Computed values

the reaction chd* → cyclo[CH2CHCHCHCHCH]* + H* on Ru(0001) precovered with 1.3 dmbd per nm², 1.59 nm² cell, chd: 1,3-cyclohexadiene, dmbd: 2,3-dimethylbutadiene; rev-vdW-DF2 (remark: this method missed its lab check on clean surfaces' barriers; any barrier to entering the layer is left out); transition-state energy relative to the gas-phase reactant -2.13 eV